## Ga$_2$O$_3$ in the amorphous phase, Ga atom (bonded to 5 O; 3.19 Å from the defect) at an O vacancy (charge +2; the missing O was bonded to 4 Ga; nearest metals Ga at 2.0 Å, Ga at 2.1 Å, Ga at 2.5 Å, Ga at 2.7 Å and Ga at 3.1 Å)
LAK on r2SCAN geometries results
remark: such values missed their lab check; a learned potential made the glass
quadrupole coupling C_Q of ⁷¹Ga: -12.4 MHz

## amorphous Ga-Zn-O with Ga:Zn = 1:1, O atom (neighbours Ga at 1.83 Å (which has 4 O), Zn at 1.89 Å (4 O), Ga at 1.90 Å (5 O)), defect-free, quenched sample 4, 1 eV broadening, energy scale calibrated to ZnO's measured peak
LAK with a full core hole on r2SCAN geometries results
remark: such values missed their lab check; a learned potential made the glass
peak energy of the O K-edge absorption (5th of 5 peaks): 545.4 eV

## InGaZnO$_4$ (amorphous, surface OH: 6.9 nm⁻²), band of the O-H stretch of OH bonded to Ga (one mode per cell) at the reacting site before the step O-GaMe2* + H2O → O-GaMe(OH)* + CH4 (earlier: GaMe3 binds at O-H and loses Me as CH4), 1.2 nm² cell
DFT (PBEsol) results
remark: such values missed their lab check in r2SCAN+rVV10; one small patch, and a learned potential made the glass; noisy force constants
harmonic wavenumber: 3722 cm-1

## the aqueous oxidation of the Si-H bond of Si(SiH3)(OH)2-H (a cluster model of silicon) by peracetic acid, 3 further explicit waters, etchant at 1 mol/L, multistep oxidation
ωB97M-V/SMD//B3LYP-D4 results
remark: this method missed its lab check
continuum solvation part of the Gibbs energy barrier at 25 °C: -8.8 kJ/mol
zero-point part of the Gibbs energy barrier at 25 °C: 6.6 kJ/mol
thermal enthalpy part of the Gibbs energy barrier at 25 °C: -4.4 kJ/mol

## free-standing SLG, one impact of a neutral 25 eV Kr atom, incident along the normal, aimed at a point 0.1 Å from the highest C atom, on a line that passes 0.10 Å from C at the top and 1.36 Å from C at the top, slab at 0 K, at the moment of the greatest force on the projectile
RPBE on r2SCAN geometries results
remark: not checked against measurements; one trajectory, not a mean
potential energy (relative to the slab at rest and the projectile far away): 10.50 eV

## interstitially incorporated O$_2$ molecule in amorphous gallium-zinc oxide (Ga:Zn molar ratio of 1:2)
HSE06 (relaxed in HSE06) results
remark: a learned potential made the glass; not checked against measurements; it may sooner change its charge at most sites; a lower hop is often missed; one hop doesn't show how mobile it is; the sites that gave a value needn't be typical
standard deviation over sites beside voids of the lowest single-hop barrier (charge 0, O2 moves to another place): 0.65 eV

## initially clean Si(100)-p(2×2) (asymmetric dimers) with 5.1 F/nm² added, recoil ejection of SiF from the surface, kick along the outward normal to the group SiF as a whole, which has 3 Si-Si bonds to the surface and whose Si lies 1.51 Å below the highest atom, 1.18 nm² cell at 0 K, one trajectory after a recoil of 8.243 eV
r2SCAN molecular dynamics results
force pulling the SiF back (at 9.11 fs): 3.47 eV/Å
force pulling the SiF back (at 19.12 fs): 4.54 eV/Å
force pulling the SiF back (at 31.21 fs): 2.25 eV/Å
force pulling the SiF back (at 46.28 fs): 1.17 eV/Å
force pulling the SiF back (at 62.44 fs): 1.18 eV/Å
force pulling the SiF back (at 83.3 fs): 1.04 eV/Å

## cubic zinc sulfide, Ru$_{\mathrm{Zn}}$ center
HSE06 hybrid DFT results
emission width at 300 K (electron capture at charge +1): 0.38 eV

## m-hafnium oxide, Ti$_{\mathrm{Hf}}$–Y$_{\mathrm{Hf}}$ complex, charge 0, spin 1/2, about C1 symmetry, nucleus: Ti with 6 O at 1.84 to 2.15 Å, part of the defect, 2.79 Å from the atom with the most spin
HSE06 hybrid DFT results
remark: a lower, rearranged state exists
net spin on the atom (in its Voronoi cell): -0.022 electrons
net s spin on the atom (in its PAW sphere): -0.001 electrons
net p spin on the atom (in its PAW sphere): -0.002 electrons
net d spin on the atom (in its PAW sphere): -0.021 electrons

## the reaction TiCpCl3(g) + 1/2 H2(g) + 7/2 SiH4(g) → TiSi2(s) + 3/2 SiCl2(g) + 5 CH4(g)
CCSD(T) with measured sublimation enthalpies and rev-vdW-DF2's formation energy of the solid results
reaction enthalpy at 298 K: -3.05 eV

## oxygen-doped GaAlAs$_2$ (P-4m2) containing 6.8×10²⁰ cm⁻³ of substitutional O_As (3.12% of that sublattice), ordered alloy, periodic array of neutral dopants, at the undoped r2SCAN lattice, site symmetry m, no spin-orbit coupling
LAK on r2SCAN geometries results
remark: not checked against measurements; another form is close in energy, and other methods may prefer it
calculated mean energy of the majority-spin impurity band in the gap (above the valence band edge): 0.92 eV
calculated bottom of the majority-spin impurity band in the gap (above the valence band edge): 0.67 eV
calculated top of the majority-spin impurity band in the gap (above the valence band edge): 0.98 eV
filling of the majority-spin impurity band in the gap: 100 %
share on O of the majority-spin impurity band in the gap: 8 %
share on O's neighbors of the majority-spin impurity band in the gap: 43 %

## beta-silicon nitride, B$_{\mathrm{Si}}$–C$_{\mathrm{Si}}$ complex, net spin 2 μB at charge +1 and 1 μB at charge 0, in a metastable form at charge +1
HSE06 hybrid DFT results
remark: such values missed their lab check
effective phonon energy (charge +1, along the +1/0 configuration coordinate): 56 meV
relaxation energy (charge 0, from the geometry of charge +1): 1.01 eV
Huang Rhys factor (charge 0, from the geometry of charge +1): 14
effective phonon energy (charge 0, along the +1/0 configuration coordinate): 67 meV
emission width at 0 K (electron capture at charge +1): 0.67 eV

## aq. H$_2$O$_2$ oxidation of GeH$_2$(SiH$_3$)-SiH$_3$ (Ge-Si bond, SiGe cluster model), 6 further explicit waters, etchant at 1 mol/L, multistep oxidation
r2SCAN-D4/SMD//B3LYP-D4 results
remark: this method missed its lab check
Gibbs energy of the reactant complex relative to the separated reactants (25 °C): 27.1 kJ/mol
Gibbs energy of the first transition state relative to the separated reactants (Si-O forms, 25 °C): 80.2 kJ/mol
Gibbs energy of the first intermediate relative to the separated reactants (with the bond whole, 25 °C): 74.6 kJ/mol
Gibbs energy of the second transition state relative to the separated reactants (Ge-Si breaks, 25 °C): 103.1 kJ/mol
Gibbs energy of the second intermediate relative to the separated reactants (with the bond broken and nothing in its place, 25 °C): 89.6 kJ/mol
Gibbs energy of the third transition state relative to the separated reactants (Ge-O forms, O-O breaks and H transfer, 25 °C): 103.8 kJ/mol

## amorphous In-Ga oxide (In:Ga = 1:2), mean spectrum of 8 random O atoms, defect-free, quenched sample 7, 1 eV broadening, energy scale calibrated to ZnO's measured peak
LAK with a full core hole on r2SCAN geometries results
remark: such values missed their lab check; a learned potential made the glass
onset of the O K-edge absorption (where the cross-section reaches 0.25 Mb): 532.40 eV
centroid of the O K-edge absorption (over 528 to 548 eV): 538.70 eV
peak energy of the O K-edge absorption (the only peak): 534.4 eV

## magnesium oxide, N$_{\mathrm{O}}$–Sc$_{\mathrm{Mg}}$ complex, in its lowest form at each charge
DD-r2SCAN results
remark: not checked against measurements
relaxation volume (charge 0): 7.1 Å³
slope of the formation energy with tensile biaxial strain in the (001) plane (charge 0, minimum over orientations): -115 meV/%
slope of the formation energy with tensile biaxial strain in the (001) plane (charge 0, maximum over orientations): -107 meV/%
slope of the formation energy with tensile strain under uniaxial stress along [110] (charge 0, minimum over orientations): -54 meV/%
slope of the formation energy with tensile strain under uniaxial stress along [110] (charge 0, maximum over orientations): -50 meV/%

## α-alumina, Mg$_{\mathrm{Al}}$–Si$_{\mathrm{Al}}$ complex, in its lowest form at each charge
r2SCAN meta-GGA results
remark: not checked against measurements
relaxation volume (charge 0): 0.9 Å³
slope of the formation energy with tensile biaxial strain in the (001) plane (charge 0): -21 meV/%
slope of the formation energy with tensile strain under uniaxial stress along [100] (charge 0): -8 meV/%

## polar o-HfO$_2$ with 6.25% of the cations replaced by Y and 1.56% of the O sites left vacant as compensation, clamped to the polar phase's (111) plane at -3% biaxial strain, in its own lowest orientation, one quasi-random Hf30Y2O63 cell
r2SCAN meta-GGA results
remark: not checked against measurements
shortest edge of the pseudocubic cell: 5.020 Å
middle edge of the pseudocubic cell: 5.057 Å
longest edge of the pseudocubic cell: 5.192 Å

## magnesium aluminate spinel [Fd$\bar{3}$m, No. 227], Pd$_{\mathrm{i}}$ center
HSE06 hybrid DFT results
remark: a lower state may be missing; the guest may have taken a host atom's site; less sure for a partly filled d or f shell; the host's gap may be too narrow; this method missed its lab check
transition level above valence band (+4/+3): 1.14 eV
transition level below conduction band (+4/+3): 6.04 eV

## fluorinated anatase TiO2(101), with 5.2 terminal F and 5.2 bridging F per nm², Cl atom (bonded to Hf; one of 4 alike) of intact adsorbed HfCl4, coverage 0.86 per nm²
r2SCAN ΔSCF on r2SCAN+rVV10 geometries results
remark: not checked against measurements
core-level Cl 2p3/2 binding-energy shift (relative to Cl bonded to Hf in gaseous HfCl4): -1.68 eV
initial-state part of the Cl 2p3/2 shift (relative to Cl bonded to Hf in gaseous HfCl4): -0.70 eV
final-state (screening) part of the Cl 2p3/2 shift (relative to Cl bonded to Hf in gaseous HfCl4): -0.98 eV

## cleavage of hydrogen from surface-bound SiH$_3$I, with SiH$_2$I and H both staying adsorbed, on Mo$_5$Si$_3$(110) terminated by silicon
RPBE//rev-vdW-DF2 results
remark: it probably has a faster way to split; no saddle, as the path falls straight to the products
energy of the proposed path's top above the adsorbed reactant: 0.18 eV
energy of the proposed path's top relative to the gas-phase reactant: -0.37 eV

## SiH$_3$SiH$_2$SiH$_2$ adsorbate on Si-terminated Mo$_3$Si(110) bearing 7.4 Br atoms nm⁻², 1.35 nm² cell
r2SCAN+rVV10//rev-vdW-DF2 results
remark: the same calculation in rev-vdW-DF2 missed its lab check on clean surfaces; an adsorbate has partly split
change in adsorption energy from the clean surface (positive if weaker): 2.29 eV

## gaseous CH2NH2, name: aminomethyl radical
binary-encounter-Bethe (BEB) theory on G0W0 levels//ωB97X-D3(BJ) results
remark: not checked against measurements
total electron-impact ionization cross section at 8 eV: 0.118 Å²
total electron-impact ionization cross section at 10 eV: 0.377 Å²
total electron-impact ionization cross section at 12 eV: 0.632 Å²
total electron-impact ionization cross section at 15 eV: 1.16 Å²
total electron-impact ionization cross section at 20 eV: 2.30 Å²
total electron-impact ionization cross section at 30 eV: 4.09 Å²

## isolated Co adatom on two pseudomorphic Ni layers grown on Co(0001)
RPBE results
remark: the same calculation in r2SCAN+rVV10 missed its lab check on metal adatoms; the added element's arrangement is assumed
adsorption energy from the free atom (negative if bound): -3.200 eV

## SiMe3(NMe2) adsorbed on GaN(0001), with H on three in four of the top Ga atoms, coverage 0.95 per nm², intact
r2SCAN+rVV10 results
remark: the slab has an unscreened polarization field
shortest bond from adsorbate C to surface Ga: 2.32 Å
largest change in Si-C bond length on adsorption: 0.064 Å
largest change in Si-N bond length on adsorption: -0.025 Å

## N$_5$Ta$_4$ [I4/m, No. 87], Sb$_{\mathrm{N}}$ center, the lowest of the inequivalent sites
r2SCAN meta-GGA results
remark: not checked against measurements
solution energy (against bulk Sb and N2): 8.07 eV

## ordered Hf$_{0.5}$Zr$_{0.5}$O$_2$ [Pc, No. 7], La$_{\mathrm{Hf}}$–V$_{\mathrm{O}}$ complex, polar orthorhombic phase, Hf and Zr in alternate (001) planes, charge -2, spin 1/2, on the O site with 2 Hf and 1 Zr at a mean 2.11 Å, about C1 symmetry, nucleus: Zr with 7 O at 2.00 to 2.29 Å, with the most spin
DD-PBE0 on HSE06 geometries results
remark: hardly checked against measurements for such a metal; much of the isotropic part may be the PAW potential's error; the isotropic part is numerically unsure by about 3 MHz; the orbital term is left out, and may be large; the isotropic part lacks core polarization
isotropic ⁹¹Zr hyperfine coupling a: 26.3 MHz

## Mg at the coincidence interface of Ir(111) with bcc Ta(110), one solute atom per 0.77 nm², matched at 6:5 surface cells, rotated by 19.5°, Ta strained by 0.8% and -1.3%
r2SCAN meta-GGA results
remark: not checked against measurements; an idealized interface, with no sites tried inside the Ta
segregation energy from a substitutional site in bulk Ir (negative if bound) (most stable site): -0.11 eV

## clean Nb(110) surface after uptake of 19.6 F atoms/nm², reaction HF(g) → F(surface) + 1/2 H2(g), 0.92 nm² cell
RPBE//r2SCAN+rVV10 results
remark: r2SCAN+rVV10 missed its lab check; a rebuilt layer, which a real surface needn't reach
mean reaction energy (from zero up to this coverage): -1.30 eV

## antipolar Pbca phase of Hf$_{0.5}$Zr$_{0.5}$O$_2$ with 6.25% cation-site Y and 3.12% anion-site H substitution, stress-free, one quasi-random Hf15Zr15Y2O62H2 cell
HSE06 on r2SCAN+rVV10 geometries results
remark: not checked against measurements
energy relative to the polar Pca21 phase: -6.7 meV per formula unit

## Si0.5Ge0.5(100), with OH on each dimer's Si and H on its Ge, on alternate sides of the row, etch step (*GeH)(*Si)2Si(OH) + H2O(g) + H2O(g) → (*GeH)(*Si)Si(OH)2 + *SiH + H2O(g) (H2O breaking the Si-Si back bond, with a second H2O as the proton's relay), at the Si that starts bonded to O at 1.66, Si at 2.35, Si at 2.36 and Ge at 2.47 Å, whose 2.36 Å bond breaks, 1.22 nm² cell
RPBE//r2SCAN+rVV10 results
remark: not checked against measurements; one random arrangement of the alloy
co-adsorption energy of both molecules before reaction (negative if bound): -0.57 eV
reaction energy (from the separated reactants to the separated products): -0.03 eV
reaction energy (from the separated reactants to the adsorbed products, before desorption): -0.23 eV
desorption energy of the gaseous product: 0.21 eV

## AlNTi$_2$ [P6$_3$/mmc, No. 194], germanium diffusion via vacancies, on Al's site, paired with a vacancy of Al
optB86b-vdW on r2SCAN geometries results
remark: the same calculation in r2SCAN missed its lab check
activation energy of diffusion at a fixed vacancy concentration: 0.57 eV

## thermal ALD of ZrSi2 on Si-terminated ZrSi2(021) (axes c < a < b) from Zr(CH3)2Cp2, then SiHCl3, then H2, doses: 10 Pa for 2 s then 100 Pa for 10 s then 100 Pa for 10 s, with 5 s purges
a mean-field microkinetic model on r2SCAN+rVV10//rev-vdW-DF2 (worse than guessing on published processes) results
remark: this model missed its lab check; the model has no sink for the precursor's carbon, so any that stays limits growth; some by-products' volatility is assumed; saturation is unsure, as dense layers rebuild the surface; no growth of ZrSi2, with solid SiC favoured; that may be false, as this functional puts deposition too far uphill
net Si growth per cycle (200 °C): 0.00 atoms/nm²
net Zr growth per cycle (200 °C): 0.00 atoms/nm²
net Si growth per cycle (400 °C): -0.15 atoms/nm²
net Zr growth per cycle (400 °C): -0.076 atoms/nm²